DFT results

HSEsol gives rhombohedral In3MoO6 (R3, rhombohedral) a calculated least direct gap of 0.78 eV, a density of 7.31 g/cm³ and an energy above competing phases of 94 meV/atom.